{"compound": "ordered CaMgSi₀.₂₅Ge₀.₇₅", "space_group": "No. 107", "method": "GGA-PBEsol", "average volume per atom [Å3/atom]": 23.1}